DFT results

Compound, Space group, Functional, Unit-cell edge length a [Å], Mass per unit volume [g/cm³], Mean distance to the closest neighbouring atom [Å]
Cu5Sn, F-43m, r2SCAN, 6.847, 9.030, 2.553